Calculated properties

With r²SCAN+rVV10, we obtain for NaTaO3 perovskite ((001) film at -1% biaxial strain, space group Pnma) (remark: not checked against measurements) an effective number of neighbours coordinating tantalum of 6, a maximum Ta displacement from the ideal position of 0.00 Å and a maximum O displacement from the ideal position of 0.47 Å.
Calculations on tetragonal (P42/nmc) Hf0.5Zr0.5O2 co-doped with 12.5 at.% Y and 12.5 at.% Ta (cation basis) (stress-free, one quasi-random Hf12Zr12Y4Ta4O64 cell) with r²SCAN+rVV10 yield an effective number of nearest neighbors of Ta of 4.9, a mean bond length around Ta of 1.952 Å, an effective number of nearest neighbors of O of 3.2 and a mean bond length around O of 2.133 Å.
Calculations on tetragonal (P42/nmc) Hf0.5Zr0.5O2 co-doped with 3.12 at.% In and 3.12 at.% Ta (cation basis) (stress-free, one quasi-random Hf15Zr15InTaO64 cell) with r²SCAN+rVV10 yield an effective number of nearest neighbors of Ta of 5.0, a mean bond length around Ta of 1.969 Å, an effective number of nearest neighbors of O of 3.2 and a mean bond length around O of 2.137 Å.
Calculations on Sc/Ta co-substituted rutile TiO2 (1 Sc and 1 Ta per 16 f.u., each replacing one Ti) (lowest arrangement found, stress-free, space group Fmm2) with r²SCAN+rVV10 (remark: not checked against measurements; its symmetry isn't settled) yield an effective number of neighbours coordinating tantalum of 6, a maximum Ta displacement from the ideal position of 0.03 Å, a mean bond distance around Sc of 2.064 Å, a shortest bond distance involving scandium of 2.052 Å, an effective number of neighbours coordinating scandium of 6 and a maximum Sc displacement from the ideal position of 0.02 Å.
Calculations on (Ta, N)-codoped HfO2 in the antipolar Pbca structure (3.12% cation and 1.56% anion substitution, respectively) (stress-free, one quasi-random Hf31TaO63N cell) with r²SCAN+rVV10 yield an effective number of nearest neighbors of Ta of 6.8, a mean bond length around Ta of 2.067 Å, an effective number of nearest neighbors of Hf of 6.9, a mean bond length around Hf of 2.135 Å, an effective number of nearest neighbors of N of 3.8 and a mean bond length around N of 2.102 Å.
Calculations on polar o-ZrO2 (Pca2_1) with a cation sublattice that is 12.5% Ta and 3.12% vacant, the vacancies compensating the Ta (stress-free, one quasi-random Zr27Ta4O64 cell) with r²SCAN+rVV10 yield an effective number of nearest neighbors of Ta of 6.6, a mean bond length around Ta of 2.039 Å, an effective number of nearest neighbors of Zr of 6.7, a mean bond length around Zr of 2.141 Å, an effective number of nearest neighbors of O of 3.3 and a mean bond length around O of 2.123 Å.
Calculations on antipolar orthorhombic (Pbca) Hf0.5Zr0.5O2 with In on 6.25% of the cation sites and Ta on 6.25% of the cation sites (stress-free, one quasi-random Hf14Zr14In2Ta2O64 cell) with r²SCAN+rVV10 yield an effective number of nearest neighbors of Ta of 6.8, a mean bond length around Ta of 2.051 Å, an effective number of nearest neighbors of O of 3.4 and a mean bond length around O of 2.134 Å.
With r²SCAN+rVV10, we obtain for polar orthorhombic (Pca21) Hf0.5Zr0.5O2 with Gd on 3.12% of the cation sites and Ta on 3.12% of the cation sites (stress-free, one quasi-random Hf15Zr15GdTaO64 cell) an effective number of nearest neighbors of Ta of 6.6, a mean bond length around Ta of 2.046 Å, an effective number of nearest neighbors of O of 3.4 and a mean bond length around O of 2.136 Å.